Computed values

Calculations on a surface Rh atom (bonded to 9 Rh, and to Ga of the adsorbate; level with the adsorbate-free surface's top heavy atom) beside intact adsorbed GaCl3 on bare Rh(111) surface (adsorbate coverage of 1.01 per nm²) with RPBE ΔSCF on r²SCAN+rVV10 geometries (remark: its lab check passed, but had no case like this; at best metastable, as a reacted form is lower) yield a binding energy of the Rh 3d5/2 photoemission line (zero at the Fermi level, calibrated using one measured line) of 306.96 eV and a Rh 3d5/2 core-level shift with respect to the substrate line of -0.26 eV.